r2SCAN gives KCuH2 in I-42d a formation enthalpy of -0.15 eV atom⁻¹. r2SCAN predicts that Bi substituting for Se (3-fold site) in Sr2GeSe4 in Ama2 (1 in 16) has a total magnetization of the cell of 1 μ_B and a maximum local spin moment of 0.313 μ_B. MS1 gives Pd2PtAl in P4/mmm a DOS within ~0.4 eV of E_F of 0.672 states/eV per atom and an E_mix (ref. Pt3Al and Pd3Al, both Pm-3m) of -3.770 meV/atom. r2SCAN predicts that the (001) facet of orthorhombic ScHfAg in Pnma (12.0 Å slab) has a surface energy σ of 2.18 J m-2. r2SCAN predicts that a neutral antimony monovacancy (V_Sb) (site 2 of 2) in tetragonal ordered Cs0.5K0.5MgSb in P4mm (24-atom simulation cell) has an average outward relaxation of the first-neighbor shell around the defect of -0.065 Å and a maximum displacement of a host atom from its unrelaxed position of 0.149 Å. r²SCAN+D3(BJ) predicts that substitutional vanadium on the tin site in ilmenite CdSnO3 (on 1 of 8 sublattice sites) has a total magnetization of the cell of 0.984 μ_B and a maximum local spin moment of 0.837 μ_B. PBEsol predicts that substitutional titanium on the uranium site (Ti_U) in cubic KUO3 in Pm-3m (on 1 of 7 sublattice sites) has a total magnetization of the cell of 5 μ_B and a maximum local spin moment of 0.703 μ_B. PBEsol gives orthorhombic ordered Mg0.5Cd0.5Se0.25Te0.75 in Amm2 an effective mass of electrons of 0.12 m0. HISS gives the (10-10) facet of hexagonal Hf6ZnSn2 in P-62m (6.6 Å slab) a calculated energy gap of 0.00 eV. r²SCAN+D3(BJ) predicts that a neutral Y-on-Ga antisite (site 1 of 3) in MgY4Ga3 in P4/mmm (32-atom cell) has a DOS within ~0.4 eV of E_F of 0.742 states/eV per atom. HSE06 gives substitutional gallium on the cadmium site (Ga_Cd) in cubic BeCd3Se4 in P-43m (on 1 of 12 sublattice sites) a substitution energy E_sub of 1.42 eV. r2SCAN gives substitutional zirconium on the copper site (Zr_Cu) in stannite Cu2HgSnSe4 (10% Zr doping) a unit-cell parameter a of 5.887 Å, a unit cell dimension c of 11.79 Å, a mean dopant–neighbour distance over the 4 closest atoms of 2.559 Å and a change in average atomic volume of 3.476 %.